Task: estimate the r2SCAN+rVV10 result for Hf0.5Zr0.5O2 in the tetragonal P42/nmc phase with 6.25% cerium substitution on the cation sublattice (clamped to the polar phase's (111) plane at +3% biaxial strain, in its own lowest orientation, one quasi-random Hf15Zr15Ce2O64 cell) (remark: the tetragonal cell is distorted, and is tetragonal only on average).
Answer: mean Bader charge of Ce 2.42 e, mean Bader charge of Hf 2.73 e, mean Bader charge of Zr 2.69 e and mean Bader charge of O -1.35 e

Q: What does DD-r2SCAN give for a vacancy of Si next to a vacancy of Si in 4H-SiC [P63mc] (on the hexagonal site of Si and the quasi-cubic site of Si, net spin 6 μB at charge -2 and 5 μB at charge -3, in a metastable form at charge -2 and -3) (remark: the same atoms are lower as another defect; the pair isn't bound at some charges; from an extrapolated curve; such barriers missed their lab check, and real ones can be far lower)?
A: The classical capture barrier from the configuration-coordinate curves (electron capture at charge -2) is 0.08 eV.

Q: What does LAK give for YZnAl [P63/mmc] (r2SCAN structure)?
A: The ballistic conductance per area (across the (0001) plane) is 0.366 ×10¹⁵ S/m², the ballistic conductance per area (across the (10-10) plane) is 0.468 ×10¹⁵ S/m², the ballistic conductance per area (across the (11-20) plane) is 0.485 ×10¹⁵ S/m² and the ballistic conductance per area (across the (10-11) plane) is 0.476 ×10¹⁵ S/m².

Task: estimate the rev-vdW-DF2 result for Ge substituting for P in free-standing puckered monolayer black phosphorus (remark: depends on the cell's size; such values missed their lab check).
Answer: transition level above valence band (+1/0) -0.24 eV, transition level below conduction band (+1/0) 1.02 eV and transition level relative to the vacuum level (+1/0) -5.40 eV

Q: What does optB86b-vdW on r2SCAN geometries give for vacancy-assisted nickel migration in TiN [Fm-3m] (on N's site, paired with a vacancy of N) (remark: not checked against measurements; activation energies built on it missed their lab check)?
A: The migration barrier (in all three dimensions) is 2.78 eV and the top of the highest hop in which the guest moves (above the lowest guest-vacancy pair) is 1.51 eV.

Q: What does r2SCAN+rVV10 give for the reaction PhPO3H2 → C6H6O3P* + H* (by O-H scission; PhPO3H2 = phenylphosphonic acid) on amorphous HfO2 surface bearing 6.7 OH groups per nm² (1.19 nm² cell) (remark: not checked against measurements; one patch of a glass that a learned potential made)?
A: The reaction energy (from the separated reactants to the adsorbed products) is -2.56 eV.

Q: What does r²SCAN give for a Zn atom (bonded to 4 O; 2.71 Å from the defect) at an O vacancy holding one H (charge +1; as H on metal; the missing O was bonded to 2 In and 2 Ga; nearest metals Ga at 1.8 Å, Ga at 2.1 Å, In at 2.5 Å, In at 2.5 Å and Zn at 3.2 Å) in a-In–Ga–Zn–O with cation ratio In:Ga:Zn = 4:2:3 (remark: not checked against measurements; a learned potential made the glass; without the cell's charged background, about 0.2 eV higher per unit of positive charge; with the core hole its sign may differ)?
A: The initial-state Zn 1s binding-energy shift (relative to its element's mean in the defect-free film) is 0.33 eV and the initial-state Zn 1s binding-energy shift (relative to the same atom without the defect) is -0.02 eV.

Task: estimate the ωB97M-V/SMD//B3LYP-D4 with 12 explicit outer waters plus a DLPNO-CCSD(T) correction found without them result for the aqueous equilibrium [Au(H2O)4]³⁺ + NO3⁻ ⇌ [Au(NO3)(H2O)3]²⁺ + H2O (ligand, in any protonation state: nitrate) (remark: the same calculation in ωB97M-V/SMD missed its lab check; the method's mean absolute error on like measurements is 2.3 log units).
Answer: log10 of the binding constant at 25 °C 4.7